Computed values

Al4Pt2Pd (C2/m) by PBEsol => cell volume per atom 15.4 Å³/atom
Hf3Pb2CaO9 (Cmmm) by PBEsol => effective mass of electrons 0.56 m0
HgSb2SeSCl2 (Cm), (100)-plane biaxial strain: -1% by PBEsol => strain energy 0.813 meV per atom, mean in-plane stress σ∥ (positive = tensile) -0.372 GPa
WPt5 (P-62m) by AM05 (remark: doubtful: it includes the strain energy of another functional's geometry) => E_f -0.17 eV atom⁻¹
AlCr2LaO6 (R3) by PBEsol (remark: not the ground state) => cell volume per atom 10.6 Å³/atom
Sn4Ge10SiC (P1), (001)-plane biaxial strain: -1.5% by PBEsol => strain energy 4.002 meV per atom, mean in-plane stress σ∥ (positive = tensile) -1.818 GPa
germanium diselenide (GeSe2) (Fdd2), sheared by +5.4% between the [100] and [010] axes by LDA => computed band gap Eg 1.29 eV; vs experimental value: unstrained GeSe2 (amorphous): optical gap 2.2 eV (optical absorption)
tetragonal calcium titanate perovskite, [110] axis strained uniaxially by +1.5% by HSE06 (remark: doubtful) => harmonic mean of the directional hole effective masses 1.763 m0
titanium disulfide (TiS2) (R-3m), under 1 GPa by LDA => average DOS within approximately ±0.2 eV of the Fermi level 0.186 states/eV per atom, average vF 3.128 10⁵ m/s
Pb5GeO8 (P-1), (001)-plane biaxial strain: +2% by rev-vdW-DF2 => effective mass of electrons 1.51 m0
Pt3Ti5 (P-4m2) by PBEsol => E_f -0.83 eV atom⁻¹
AlB2P2Sb (P3m1) by r2SCAN => effective mass of electrons 0.36 m0
InAgAuPd (F-43m) by BLYP => E_f -0.17 eV atom⁻¹
BiVSe4 (C2/m), on the lattice of BiTaSe4 by PBEsol+DMFT => highest long-lived on-site d-electron moment in the paramagnetic (PM) phase 0.706 Bohr magnetons, maximum instantaneous local moment of a d shell 1.918 Bohr magnetons, m*/m_band 1.291
YNbSe4 (I41/a) by HSE06 => length of lattice vector a 6.557 Å, c-axis length 14.62 Å, ρ 5.259 g/cm3, average nearest-neighbour interatomic distance 2.498 Å, min. Nb–1NN distance 2.408 Å, longest center-to-vertex distance in the Nb coordination polyhedron 2.408 Å
beta-lithium phosphate, [100] axis strained uniaxially by -3% by PBEsol => static εr 5.4